- Ag₄Cu₃Al (space group R3m), In_{Ag} defect (site 1 of 4), 1 out of 16: r²SCAN+SOC (remark: doubtful: it includes the strain energy of another functional's geometry) substitution energy -0.24 eV
- half-Heusler YbPdBi, Yb_{Bi}⁰ defect, 24 atoms per supercell, pure elements as reference: MS-PBEl (remark: doubtful: it includes the strain energy of another functional's geometry) defect formation energy 0.66 eV